DFT results

When monoclinic ZnP2 (0 0 1) (film 11.2 angstroms in thickness) is calculated with PET-MAD-S 1.6 (machine-learned potential), the surface energy γ is 0.9 J/m2.
When As1 Ga3 P2 (11-20) (space group P3m1, trigonal) (film 7.9 angstroms in thickness) is calculated with vdW-DF-cx (remark: doubtful: it includes the strain energy of another functional's geometry), the surface energy γ is 0.9 J/m2.
We ran Stillinger-Weber (force field) on hexagonal ZnS (11-20) (film 5.7 angstroms in thickness) and found that its surface energy γ is 1.2 J/m2.
We ran DFT (PBE) on the (11-20) facet of AuGaTe2 (gold gallium telluride) (space group R3m, rhombohedral) (film 4.5 angstroms in thickness) and found that its surface energy γ is 0.1 J/m2.
When C2 Ge1 Si2 Sn1 (0 1 0) (space group Cm, monoclinic) (film 6.9 angstroms in thickness) is calculated with PBEsol+D3 (remark: doubtful: it includes the strain energy of another functional's geometry), the surface energy γ is 1.5 J/m2.
We ran DFT (PBEsol) on the (10-10) surface of wurtzite ZnTe (space group P63mc) (3.7 Å film) and found that its surface energy γ is 0.3 J/m2. When ZnTe (F-43m) is measured, the surface energy is 0.56 J/m² ((110) face, fracture energy, fracture experiments).
When the (0 0 1) facet of Ta2TiC3 (tantalum titanium carbide) (space group Immm, orthorhombic) (film 18.7 angstroms in thickness) is calculated with DFT (PBEsol), the surface energy γ is 4.1 J/m2.
When L12 FeNi3 (1 1 1) (space group Pm-3m, cubic) (film 8.1 angstroms in thickness) is calculated with EAM (force field), the surface energy γ is 1.7 J/m2.
We ran DFT (LDA) on rock-salt InN (0 0 1) (space group Fm-3m, cubic) (film 14.0 angstroms in thickness) and found that its surface energy γ is 1.0 J/m2.
We ran DFT (PBEsol) on Cr (1 1 1) (space group Im-3m, cubic) (film 7.3 angstroms in thickness) and found that its surface energy γ is 3.9 J/m2. In the lab, Cr (bcc, Im-3m) shows a mean surface energy of 2.2 J/m².
We ran DFT (LDA) on the (001) surface of rock-salt VC (space group Fm-3m) (12.3 Å film) (remark: doubtful: it includes the strain energy of another functional's geometry) and found that its surface energy γ is 1.7 J/m2. Experimentally, VC (Fm-3m) has a mean surface energy of 1.35 J/m².
We ran DFT (r2SCAN) on the (001) surface of AgCuSn (space group I4/mmm) (19.9 Å film) (remark: doubtful: it includes the strain energy of another functional's geometry) and found that its surface energy γ is 0.8 J/m2.